{"compound": "MoFeAl6", "space_group": "C2/m", "method": "WC", "DOS within ~0.2 eV of EF [states/eV per atom]": 0.527}
{"compound": "AlGa2As2Sb", "space_group": "Imm2", "system": "ε_[100] = -2.25%, uniaxial", "method": "LDA", "lowest q = 0 optical phonon frequency ν_opt (minus sign if imaginary) [cm^-1]": 58.69}
{"compound": "Ni2YB2Si", "space_group": "I4/mmm", "method": "rSCAN", "DOS within ~0.2 eV of EF [states/eV per atom]": 0.312}
{"compound": "Cs2Cd2I3Br3", "space_group": "R-3m", "method": "SevenNet-0 (machine-learned potential)", "remark": "without LO-TO splitting", "highest phonon wavenumber at q = 0 (without LO–TO splitting) [cm^-1]": 147}
{"compound": "Na2ClI", "space_group": "R-3m", "method": "RPBE", "formation energy per atom [eV atom⁻¹]": -1.52}
{"compound": "D03 GaFe3", "system": "AFM, alternating (110) planes", "method": "vdW-DF-cx", "remark": "doubtful: it includes the strain energy of another functional's geometry", "E − EFM (reference started ferromagnetic) [meV per Fe atom]": 110.8}
{"compound": "Ni3CoFe4", "space_group": "P4mm", "method": "PET-OMat-S (machine-learned potential)", "formation energy per atom [eV atom⁻¹]": 0.00}
{"compound": "TiMo3CN3", "space_group": "P3m1", "system": "+1.6% biaxial strain in the (0001) plane", "method": "PET-OMAD-S (machine-learned potential)", "atomic volume [Å³ per atom]": 10.0}